DFT results

orthorhombic Mo6B5 in Amm2, spin-orbit: if heavy by linear response in r²SCAN → electron-phonon mass enhancement parameter λ at the r2SCAN level, after any spin-orbit coupling correction 0.72
Sb12SiO20 in I-4, (110) surface by r²SCAN → IP 5.45 eV
monoclinic CuAuAs2Te2 in Cc, temperature: 600, bands: hse06, carriers: electrons, doping: 19 by r²SCAN's bands fitted to HSE06's (with spin-orbit coupling) → Eg of the adopted band structure in HSE06 with spin-orbit interaction 0.67 eV
pyrochlore Lu2Ge2O7 in Fd-3m by HSE06 → magnetic moment 0.00 μ_B/atom
tetragonal Nb3Tc4ZnSi in I4mm by PBEsol → calculated band-gap energy 0.00 eV
La5Si3O13 in P63/m by r²SCAN → bulk modulus 126 GPa
rhombohedral Al6WO12(0001) slab in R-3 by r²SCAN → surface energy σ 1.51 J/m²
triclinic Sb8O8BrCl3F4 in P1 by r²SCAN+rVV10 → shear modulus 12 GPa, E-modulus 31 GPa